First-principles data

At the rev-vdW-DF2//r²SCAN+rVV10 level, the reaction Hf(NMe2)4 → Hf(NMe2)3* + NMe2* (Hf(NMe2)4 = tetrakis(dimethylamido)hafnium) at a full inhibitor layer of butanethiol (bound by BuSH → C4H9S* + H*; 5.1 per nm²) on clean C54-TiSi2(001) surface (1.57 nm² cell) (remark: not checked against measurements; a surface atom is drawn up, over an unknown barrier; from a constrained structure, not a true saddle; includes a rearrangement of the surface; other bonds change too; the inhibitors move aside, over an unknown barrier; the slab has a lower form) shows a transition-state energy (relative to the separated reactants) of 3.24 eV, an activation barrier (from the adsorbed state) of 3.72 eV and a shift of the transition-state energy by the inhibitor (inhibited less uninhibited surface, each at its best site) of 5.86 eV.
According to rev-vdW-DF2 on r²SCAN+rVV10 geometries, the reaction Si-O + NH3 → Si-NH2 + H-O of one molecule with one Si-O bond in organosilicate glass (SiCOH) with one methyl group to each Si (modelled as Si22C22O33H66) (at one 1.62 Å bond picked as typical, with the attacked Si bonded to 3 O and 1 C, and the leaving O to 2 Si at an angle of 150° to the bond) (remark: barely checked against measurements; the glass is a bond-switching model; probably about 0.2 eV too low, to judge by coupled cluster on molecules) has a transition-state energy (relative to the free gas and the empty glass) of 1.40 eV and an activation barrier (from the molecule's lowest state beside the bond) of 1.53 eV.